Calculated properties

transition-state theory on optB88-vdW//r2SCAN+rVV10 run on amorphous SiO2 with 4.1 OH per nm², reaction O-H* + Ru(cymene)(chd) → O-Ru(cymene)(chd·H)* (Ru(cymene)(chd) = (1,3-cyclohexadiene)(p-cymene)ruthenium) at a full inhibitor layer of (dimethylamino)trimethylsilane (bound by SiMe3(NMe2) + H* → SiC3H9* + C2H7N; 2.8 per nm²), less one molecule per cell,, 1.45 nm² cell, gas at 10 Pa (remark: not checked against measurements; an unconfirmed saddle; one patch of a glass that a learned potential made; the slab has a lower form; with estimated vibrations) finished: Arrhenius activation energy of the reaction from the adsorbed state (250 °C) = 1.20 eV, log10 of the rate constant of the reaction from the adsorbed state in s⁻¹ (250 °C) = 0.4, log10 of the reverse rate constant in s⁻¹ (250 °C) = 9.5, log10 of the forward rate per site in s⁻¹, ignoring the reverse reaction (250 °C) = -3.9